Computed values

With HISS + one-dimensional multiphonon theory with HSE06 coupling, we obtain for a vacancy of S in 2H-MoS2 in P63/mmc (net spin 0 μB at charge 0 and 1 μB at charge -1) (remark: may be a broken-symmetry spin state; other routes probably dominate; such values missed their lab check badly, and real capture can be far faster) a direct multiphonon hole capture cross-section at room temperature, charge state -1 of 1.8e-17 cm².